- zincblende SnC (space group F-43m), +0.8% uniaxial strain along [110]: PBEsol E(ε) − E(0) 0.640 meV/atom
- monoclinic PdNi3Si4 (space group Pm): r2SCAN+rVV10 E_f -0.48 eV per atom
- rhombohedral Mg2BVO6 (space group R3), -4.5% uniaxial strain along [11-20]: PBEsol (remark: doubtful) mh* (harmonic average over directions) 2.025 mₑ
- orthorhombic Mg3FeSi2O8 (space group Pmc2_1), +1% biaxial strain in the (001) plane: PBEsol volume per atom 10.6 A^3/atom
- orthorhombic HfSn3Se8 (space group Cmmm), at 1.5 GPa: HSE06 calculated Eg 0.00 eV
- In2TeSe, two-dimensional (2D) nanosheet, -1% uniaxial strain in its plane, at right angles to a shortest lattice vector: HSE06 calculated minimum direct band gap 1.874 eV
- trigonal Ge3Si (space group P3m1), +2.4% uniaxial strain along [1-100]: Tersoff (force field) E(ε) − E(0) 5.600 meV/atom, σ (uniaxial, tension positive) 3.404 GPa
- orthorhombic InGaTe2 (space group I222): RPBE volume per atom 33.3 A^3/atom
- monoclinic FeNiO2 (space group C2/m), +2% biaxial strain in the (100) plane: revPBE maximum local spin moment 3.536 μB, E(ε) − E(0) 4.998 meV/atom, mean biaxial stress (tension positive) 3.176 GPa
- trigonal ScAlN2 (space group P-3m1), +0.75% biaxial strain in the (0001) plane: rSCAN calculated Eg 0.65 eV
- HfSnO4 (space group P-4m2), at 3 GPa: LAK calculated Eg 2.67 eV
- orthorhombic Nb3Mo3Al2 (space group Pmm2), +1.6% uniaxial strain along [100]: revTPSS N(E) within ~0.2 eV of EF 0.930 states/eV per atom